{"compound": "FeAl₃", "space_group": "No. 63", "method": "r²SCAN + spin-orbit coupling", "orbital magnetic moment of iron with spins along c [μ_B]": 0.039, "m_orb(Fe) for M ∥ a [μ_B]": 0.023}
{"compound": "LiVO₂(TeO₃)", "space_group": "No. 19", "system": "tellurium-on-vanadium antisite defect, at the allowed chemical potentials that minimize its formation energy", "method": "r²SCAN with HSE06 band edges", "formation energy (EF = Eg/2) [eV]": 0.99}
{"compound": "CdSnSb₂", "space_group": "No. 122", "method": "GW (G₀W₀@HSE06)", "theoretical VBM–CBM gap [eV]": 0.2}
{"compound": "La₆PdAu₂C", "space_group": "No. 14", "system": "197Au Mössbauer parameters", "method": "DFT-r2SCAN", "Au Mössbauer ΔEQ [mm/s]": 1.91, "electric field gradient (EFG) Vzz at gold nuclei [×10²¹ V/m²]": 15.8, "(Vxx − Vyy)/Vzz at the Au site": 0.94}
{"compound": "Dion–Jacobson layered perovskite CsBa₂Nb₃O₁₀", "method": "r²SCAN + spin-orbit coupling", "Seebeck coefficient Sa of the undoped material at 900 K [uV/K]": -727}
{"compound": "alpha-quartz GeO₂", "space_group": "No. 152", "system": "pair made of interstitial hydrogen and a fluorine atom occupying an oxygen lattice site", "method": "DFT-HSE06", "remark": "shallow levels aren't counted", "highest charge state in which the defect is stable [e]": 2, "most negative thermodynamically stable charge state [e]": 0}
{"compound": "Sc₂Ir₂Zn", "space_group": "No. 15", "method": "DFT-r2SCAN", "magnitude of CQ(Ir) [MHz]": 770, "highest-frequency Ir NQR line [MHz]": 398}
{"compound": "ScNbO₄", "space_group": "No. 30", "system": "titanium atom occupying a niobium lattice site, at the allowed chemical potentials that minimize its formation energy", "method": "r²SCAN with HSE06 band edges", "formation energy E_f of the defect with charge 0 for a Fermi level at the top of the valence band [eV]": 1.71, "formation energy E_f of the defect with charge -1 for a Fermi level at the top of the valence band [eV]": 2.82}
{"compound": "I4/mmm CaO2(001) on P21/c La2SiO5(100)", "method": "r²SCAN+rVV10 with HSE06 band edges", "remark": "this method missed its lab check", "conduction band offset of the film with respect to the substrate [eV]": -0.81}
{"compound": "SrCuSbTe₃", "space_group": "No. 11", "system": "free holes", "method": "HSE06 + spin-orbit coupling", "(PF/τ)_max (900 K) [×10¹⁰ W/(m K² s)]": 22}
{"compound": "InGa₃N₄", "space_group": "No. 156", "method": "HSE06 + spin-orbit coupling", "electrical conductivity per relaxation time σ/τ of the undoped material at 900 K [×10¹⁸ per Ω m s]": 7e-05}
{"compound": "Li₂In₂GeS₆", "space_group": "No. 9", "method": "DFT-r2SCAN", "hole effective mass including the polaron correction [m0]": 1.9}